Computed values

Cr3Pd (Pm-3n); PET-OMat-S (machine-learned potential); longitudinal speed of sound in a polycrystal: 4.683 km/s; transverse speed of sound in a polycrystal: 2.522 km/s; elastic Debye temperature: 353.6 K
WAu4 (I4/m); HSE06 (remark: doubtful: the average over energy may be far from the value at the Fermi level itself, and can even change the other way); density of states within about 0.2 eV of the Fermi level: 0.674 states/eV per atom